## TiSnO4 [I-4m2], 1 + 1 superlattice
DFT-PBEsol results
total (electronic + ionic) dielectric constant: 44

## Cs2CdPbBr6 [Fm-3m]
r2SCAN+rVV10 results
calculated E_g: 2.2 eV

## Ag2CoSn [Pm]
DFT-PBEsol results
average distance from Co to its 12 nearest neighbors: 2.828 angstrom

## Y2Te2Se, 2D sheet, two monolayers in the same orientation, tellurium above tellurium
DFT-HSE06 results
ionization potential: 6.2 eV

## ordered SnS1.5Te0.5 [C2]
PET-OMAD-S (machine-learned potential) results
E_f: -0.2 eV atom⁻¹

## CsSnBrI2 perovskite [P4/mmm]
DFT-PBEsol results
unit-cell parameter a: 6.180 angstrom
lattice parameter c: 5.752 angstrom
mass density: 4.424 g/cm3
mean nearest-neighbor separation: 3.231 angstrom
average distance from I to its 2 nearest neighbors: 3.090 angstrom

## Ga6As4BiSb [P-4m2], 1 + 1 superlattice
DFT-PBE results
average volume per atom: 26 Å³/atom

## ZrSnS4 [P3m1]
PBE0 results
calculated E_g: 2.4 eV

## ZrAsBr, sheet
DFT (LDA) results
remark: doubtful
ionization potential: 5.5 eV

## ordered Sr0.5Ca0.5H2 [P4/mmm], m/n superlattice, m = 1, n = 1
DFT-PBE results
calculated E_g: 0.3 eV

## ordered In0.5Ga0.5Se, 2D sheet, two monolayers in the same orientation, selenium above selenium
r2SCAN+rVV10 results
remark: doubtful
electron affinity: 4.5 eV

## Ge2SiCAs4O2 [P1], m/n superlattice, m = 1, n = 1
DFT-PBEsol results
conduction-band effective mass: 0.41 m_e

## CdCl2, sheet, two layers, parallel, Cl over Cl
HSE06@PBE results
calculated lowest direct bandgap: 5.151 eV

## ScBiSe2Te, sheet, two layers, turned 180°, Te over Bi
DFT (LDA) results
remark: doubtful
electron affinity: 4.0 eV

## NbTiN2 [P-3m1]
DFT-PBEsol results
average volume per atom: 10 Å³/atom

## Co6NiPd [Pmm2], m/n superlattice, m = 1, n = 1
DFT-PBEsol results
mass density: 9.812 g/cm3
mean nearest-neighbor separation: 2.439 angstrom
unit-cell parameter a: 2.516 angstrom
unit cell dimension b: 8.051 angstrom
lattice parameter c: 4.334 angstrom
average distance from Pd to its 12 nearest neighbors: 2.527 angstrom